Simulation summary

| Formula | Symmetry | System | Theory | Remark | Solute–vacancy binding enthalpy at 0 K (positive when the pair is bound) [eV] |
|---|---|---|---|---|---|
| NbN (niobium nitride) | P-6m2 | germanium diffusion via vacancies, occupying the Nb lattice site, associated with a missing Nb atom | RPBE on r2SCAN geometries | not checked against measurements | 0.12 |
| Mo3Al | Pm-3n | Re migration by the vacancy mechanism, on Mo's site, paired with a vacancy of Mo | RPBE on r2SCAN geometries | not checked against measurements | 0.14 |